DFT results

aqueous cleavage of the W-O bond of WO$_{2}$(OH)-OWO$_{2}$OH (a cluster model of WO$_{3}$) by oxalic acid, 3 added explicit waters, c(etchant) = 1 mol/L, via initial addition of the new group to the metal by ωB97M-V/SMD//B3LYP-D4 (remark: this method missed its lab check; includes the metal's uptake of water; the metal may hold too few waters; forms with a further bridge, which can be much lower, were left out) → Gibbs energy of the reactant complex relative to the separated reactants (25 °C) -29.1 kJ/mol, Gibbs energy of the first transition state relative to the separated reactants (W-O forms, 25 °C) -17.7 kJ/mol, Gibbs energy of the first intermediate relative to the separated reactants (with the bond whole and a new group other than water on the metal, 25 °C) -36.2 kJ/mol, Gibbs energy of the second intermediate relative to the separated reactants (with the bond whole and a new group other than water on the metal, 25 °C) -61.9 kJ/mol, Gibbs energy of the third transition state relative to the separated reactants (W-O breaks, 25 °C) -24.9 kJ/mol, Gibbs energy of the product complex relative to the separated reactants (25 °C) -41.0 kJ/mol
AlOs (space group Pm-3m, #221), point defect Sb$_{\mathrm{Al}}$ by PBEsol on r2SCAN geometries (remark: not checked against measurements) → solution energy (against bulk Sb and bulk Al) 1.67 eV